First-principles data

| crystal | case | method | remark | ⁴⁷Ti QCC [MHz] |
|---|---|---|---|---|
| rutile (titanium dioxide) | copper-for-titanium substitution (Cu_{Ti}), charge -1, spin 1, about D2h symmetry, nucleus: Ti with 6 O at 1.92 to 2.04 Å, 3.52 Å from the atom with the most spin, mean of 4 alike | PBEsol on HSE06 geometries | not checked against measurements | -13.2 |